{"formula": "Fe2Co4Ni", "case": "(100) slab, about 10 Å thick (on the ordered crystal's own axes)", "xc": "PBE", "net moment [μB/atom]": 1.79}
{"formula": "Ba2SrCo3O6", "sg": "C2, #5", "xc": "LDA", "mean distance from Ba to its 14 nearest neighbours [Å]": 2.990, "mean distance from Sr to its 14 nearest neighbours [Å]": 2.942}
{"formula": "Mg2FeNiF8", "sg": "Immm", "xc": "PBEsol", "net moment [μB/atom]": 0.50}
{"formula": "O3-KCrS2", "case": "(11-20) slab, 5.4 Å film", "xc": "MACE-MPA-0 (machine-learned potential)", "surface energy [J/m2]": 0.48}
{"formula": "Mg2SiO4", "sg": "Pbam", "case": "(010) surface, 13.2 Å film", "xc": "rigid-ion Morse (force field)", "surface energy [J/m2]": 1.73}
{"formula": "Sn2Si3CGe4", "sg": "Cm, #8", "case": "(010) slab, 7.8 Å film", "xc": "PBEsol", "remark": "doubtful: it includes the strain energy of another functional's geometry", "surface energy [J/m2]": 0.76}
{"formula": "θ-Al2O3", "case": "neutral Al vacancy defect (6-fold site), 30-atom cell, Al-rich", "xc": "vdW-DF2", "remark": "doubtful: it includes the strain energy of another functional's geometry", "defect formation energy [eV]": 12.15}
{"formula": "Au3CuSn4", "sg": "C2/m, #12", "case": "(100) slab, 16.1 Å film", "xc": "SevenNet-0 (machine-learned potential)", "surface energy [J/m2]": 0.49}